[transition-state theory with Eckart tunneling on r2SCAN-D4//ωB97X-D3(BJ)] homogeneous gas-phase protolytic reaction between TaBr4I and HI producing TaBr3I2 and HBr (remark: the same calculation in ωB97M-V missed its lab check on rates): log10 of the rate constant in cm³ molecule⁻¹ s⁻¹ (100 °C, high-pressure limit) = -16.3, log10 of the rate constant in cm³ molecule⁻¹ s⁻¹ (200 °C, high-pressure limit) = -15.8, log10 of the rate constant in cm³ molecule⁻¹ s⁻¹ (300 °C, high-pressure limit) = -15.5, log10 of the rate constant in cm³ molecule⁻¹ s⁻¹ (400 °C, high-pressure limit) = -15.2
[transition-state theory with Eckart tunneling on ωB97M-V//ωB97X-D3(BJ)] ligand-exchange pathway from WOF4 + SiH(CH3)3 to WH(O)F3 + SiF(CH3)3 in the gas phase (remark: not checked against measurements): log10 of the rate constant in cm³ molecule⁻¹ s⁻¹ (100 °C, high-pressure limit) = -22.6, log10 of the rate constant in cm³ molecule⁻¹ s⁻¹ (200 °C, high-pressure limit) = -21.0, log10 of the rate constant in cm³ molecule⁻¹ s⁻¹ (300 °C, high-pressure limit) = -19.9, log10 of the rate constant in cm³ molecule⁻¹ s⁻¹ (400 °C, high-pressure limit) = -19.1